Calculated properties

| Formula | System | Method | Remark | Oxygen-17 quadrupolar coupling C_Q [MHz] | η (EFG) |
|---|---|---|---|---|---|
| low-density a-InGaZnO4 model with ρ = 5.53 g·cm⁻³ | O atom (bonded to 1 Ga and 3 Zn; 3.87 Å from the defect) at an O vacancy holding two H (charge 0; as two H on metals; the missing O was bonded to 4 In; nearest metals In at 2.1 Å, In at 2.3 Å, In at 2.3 Å, In at 2.5 Å and Zn at 3.5 Å) | r2SCAN meta-GGA | such values missed their lab check; a learned potential made the glass; the structure isn't a minimum in HSE06 | 4.12 | 0.69 |